Simulation summary

Sr3AsClBr2 (space group P4/mmm), +0.5% biaxial strain in the (001) plane; WC; theoretical band gap: 1.50 eV
monoclinic Ag2Cu2AlInGa2Se4Te4 (space group C2, #5), (100) biaxial strain, ε = +2%; HSE06; theoretical band gap: 1.14 eV